Calculated properties

| formula | symmetry | functional | remark | highest phonon wavenumber at q = 0 (without LO–TO splitting) [cm⁻¹] |
|---|---|---|---|---|
| CoGeHfMn | F$\bar{4}$3m, No. 216 | r2SCAN meta-GGA | without LO-TO splitting | 272 |